Task: estimate the r2SCAN+rVV10 result for sodium tin bromide (NaSnBr3) [#36] (under biaxial strain of +1.5% in the (010) plane) (remark: without LO-TO splitting).
Answer: highest zone-center phonon 187 cm-1

Task: estimate the DFT-LDA result for La3FeSb [#99].
Answer: density of states within about 0.2 eV of the Fermi level 0.822 states/eV per atom

Task: estimate the GGA-PBEsol result for SrPd [Cmcm] (remark: doubtful).
Answer: electron-phonon coupling constant λ 0.099 and electrons' mean free path at 300 K 26.98 nm

Task: estimate the GGA-PBEsol result for La3InO [#123].
Answer: volume 24.9 Å³/atom

Task: estimate the r²SCAN result for V3Mo3Ni2 [#155].
Answer: lowest optical phonon at the zone centre (negative if imaginary) 127.2 cm⁻¹

Task: estimate the r2SCANh result for Au2InAlS2Se2 [#5] (under biaxial strain of -1% in the (010) plane).
Answer: calculated band gap 2.54 eV

Q: What does HSE give for RhCu3 [#47] (same cell size and shape as AuCu3)?
A: The calculated band gap is 0.00 eV.

Task: estimate the MS-B86bl result for HfZrCTe [#187].
Answer: volume 17.7 Å³/atom